[r²SCAN] Sn6Ge5Si (space group P3m1), -2.4% biaxial strain in the (0001) plane: density of states within about 0.4 eV of the Fermi level = 0.185 states/eV per atom, mean in-plane stress, positive in tension = -2.949 GPa
[GGA-PBEsol] Mo4Rh8Co3Ru (space group Cm): density of states within about 0.4 eV of the Fermi level = 0.796 states/eV per atom, spin polarisation near the Fermi level = 0.75 %, largest spin moment on one atom = 0.702 μB
[r²SCAN+rVV10] Ni3CoMgO8 (space group R-3m, No. 166), +3% biaxial strain in the (11-20) plane: density of states within about 0.4 eV of the Fermi level = 0.633 states/eV per atom, energy relative to the unstrained cell = 12.97 meV/atom, mean in-plane stress, positive in tension = 6.737 GPa
[r²SCAN] Pd2As (space group Cmc21, No. 36), -1.2% biaxial strain in the (001) plane: density of states within about 0.4 eV of the Fermi level = 0.359 states/eV per atom, energy relative to the unstrained cell = 1.983 meV/atom, mean in-plane stress, positive in tension = -1.646 GPa
[DFT-LDA] ReMoNb2S8 (space group P3m1, No. 156): density of states within about 0.4 eV of the Fermi level = 0.518 states/eV per atom, largest spin moment on one atom = 0.000 μB
[r²SCAN] NiPt6Fe (space group P4/mmm, No. 123), +4.5% biaxial strain in the (001) plane: density of states within about 0.4 eV of the Fermi level = 1.000 states/eV per atom, spin polarisation near the Fermi level = -22.81 %, largest spin moment on one atom = 3.517 μB
[r²SCAN+rVV10] NiFe2B (space group I-4, No. 82), +1% uniaxial strain along [001]: density of states within about 0.4 eV of the Fermi level = 0.640 states/eV per atom, spin polarisation near the Fermi level = -50.59 %, largest spin moment on one atom = 2.758 μB
[r²SCAN] Mn2ThSi2 (space group I4/mmm, No. 139), spins up-up-down: density of states within about 0.4 eV of the Fermi level = 0.485 states/eV per atom, spin polarisation near the Fermi level = -2.67 %, largest spin moment on one atom = 2.304 μB; vs measured: Mn2ThSi2 (tetragonal, I4/mmm): ordered moment = 1.75 μB (for Mn)